Calculated properties

Within TM, KGaH2 (space group Cmcm) (remark: doubtful) is found to have a mh* (harmonic average over directions) of 0.300 mₑ.

4H-SiC (space group P63mc, no. 186) was studied in hybrid DFT (HSE06), where its lowest optical phonon frequency at Γ (imaginary shown as negative) equals 198.7 cm⁻¹.

Within r2SCAN+D4, Ag4In (space group I4/m, no. 87) is found to have a D(E) averaged from about 0.4 eV below to about 0.4 eV above EF of 0.267 states/eV per atom.

Ga (space group P-1, no. 2) was studied in DFT (r2SCAN), where its D(E) averaged from about 0.4 eV below to about 0.4 eV above EF equals 0.343 states/eV per atom.

Hf2NbCN2 (space group I4mm, no. 107) was studied in MS2 (remark: doubtful: it includes the strain energy of another functional's geometry), where its formation energy per atom equals -1.33 eV per atom.

BaAu (space group P63/mmc, no. 194) was studied in DFT-PBEsol (remark: without LO-TO splitting), where its maximum zone-center phonon frequency (no LO-TO splitting) equals 145 cm⁻¹.

Sc7GaN8 (space group I4/mmm, no. 139) (lattice parameters set to Sc7InN8 values) was studied in hybrid DFT (HSE06), where its mean nearest-neighbour distance equals 2.230 Å and its average distance from the Ga site to its 6 nearest neighbors equals 2.239 Å.

TaWMo2As4 (space group Pmm2, no. 25) (lattice parameters set to TaWMo2P4 values) was studied in hybrid DFT (HSE06), where its computed energy gap equals 0.00 eV.

Within DFT-PBEsol, BaAu2Al3 (space group P6/mmm) is found to have a formation energy per atom of -0.53 eV per atom.

Sc2InN3 (space group I4/mmm, no. 139) ((001)-plane biaxial strain: +1.5%) was studied in DFT (r2SCAN), where its average volume per atom equals 12.1 Å^3/atom.

SnFBr (space group C2/m) (at 8 GPa) was studied in rVV10 (remark: doubtful), where its mean nearest-neighbour distance equals 2.668 Å, its distance from tin to the closest atom in its first coordination shell equals 2.470 Å and its largest Sn–ligand distance in the first coordination shell equals 2.470 Å.

Within hybrid DFT (HSE06), CrCu2Pd (space group P4/mmm, no. 123) (lattice parameters set to CrPt2Pd values) (remark: without LO-TO splitting) is found to have a maximum zone-center phonon frequency (no LO-TO splitting) of 204 cm⁻¹.